Simulation summary

At the r2SCAN level, the vacancy–N complex (V_Hf–N_i) in Hf2Si (I4/mcm) (remark: not checked against measurements) shows a formation energy relative to the most stable N site in the extreme Hf-rich limit, where a native defect has zero formation energy of 5.22 eV, a formation energy relative to the most stable N site in the extreme Si-rich limit, where a native defect has zero formation energy of 2.64 eV and a ΔE_f relative to the most stable N site (midpoint chemical potentials) of 3.75 eV.

At the RPBE level, the vacancy–N complex (V_Ti–N_i) in TiAl3 (I4/mmm) (D022 structure) (remark: not checked against measurements) shows a formation energy relative to the most stable N site in the extreme Al-rich limit, where a native defect has zero formation energy of 0.34 eV, a formation energy relative to the most stable N site in the extreme Ti-rich limit, where a native defect has zero formation energy of 2.14 eV and a ΔE_f relative to the most stable N site (midpoint chemical potentials) of 1.24 eV.

At the RPBE level, the vacancy–N complex (V_Sc–N_i) in ScSi (Cmcm) (remark: not checked against measurements; probably only metastable against splitting into two defects) shows a formation energy relative to the most stable N site in the extreme Sc-rich limit, where a native defect has zero formation energy of 5.03 eV, a formation energy relative to the most stable N site in the extreme Si-rich limit, where a native defect has zero formation energy of 0.86 eV and a ΔE_f relative to the most stable N site (midpoint chemical potentials) of 2.49 eV.

At the r2SCAN level, the vacancy–N complex (V_Al–N_i) in Al3Ni2 (P-3m1) (vacancy on the 2d Al site) (remark: not checked against measurements; a lower pair with a displaced host atom isn't counted; only metastable, as the same atoms are lower as a pair) shows a formation energy relative to the most stable N site in the extreme Ni-rich limit, where a native defect has zero formation energy of 2.23 eV, a formation energy relative to the most stable N site in the extreme Al-rich limit, where a native defect has zero formation energy of 3.75 eV and a ΔE_f relative to the most stable N site (midpoint chemical potentials) of 2.93 eV.

At the RPBE level, the vacancy–N complex (V_Ca–N_i) in CaAl4 (I4/mmm) (remark: not checked against measurements; probably only metastable against splitting into two defects) shows a formation energy relative to the most stable N site in the extreme Al-rich limit, where a native defect has zero formation energy of 0.13 eV, a formation energy relative to the most stable N site in the extreme Ca-rich limit, where a native defect has zero formation energy of 2.79 eV and a ΔE_f relative to the most stable N site (midpoint chemical potentials) of 1.41 eV.